Simulation summary

MS0 run on calcium cadmium zinc selenide CaCd2ZnSe4 (#160), at 1 GPa finished: calculated energy band gap = 1.23 eV